r²SCAN+rVV10 predicts that CdZn2AsI3 (space group Pm) has an electron effective mass along the b axis of 0.16 m_e, a m_e* along c of 0.16 m_e and an electron effective mass along a of 0.22 m_e.
r²SCAN with spin–orbit coupling predicts that C14 Be₂V (space group P6₃/mmc, #194) has a μ_orb of V (spins ∥ c) of -0.010 Bohr magnetons and an orbital magnetic moment of vanadium with spins along the a axis of -0.010 Bohr magnetons.